Simulation summary

Q: What does r2SCAN+SOC give for the (0001) surface of Ca3Sn in P63/mmc (11.1 Å film)?
A: The surface energy is 0.72 J/m2.